Computed values

| formula | symmetry | case | method | distance from the Pd atom to its nearest neighbour, Se (charge +1) [Å] | displacement of the Pd atom from the lattice site (charge +1) [Å] | distance from the Pd atom to its nearest neighbour, Se (charge 0) [Å] | displacement of the Pd atom from the lattice site (charge 0) [Å] | distance from the Pd atom to its nearest neighbour, Se (charge -1) [Å] | displacement of the Pd atom from the lattice site (charge -1) [Å] |
|---|---|---|---|---|---|---|---|---|---|
| MgSe4Zn3 | P-43m | Pd_Mg defect, an ordered alloy | DD-RSH-CAM | 2.46 | 0.01 | 2.50 | 0.21 | 2.55 | 0.02 |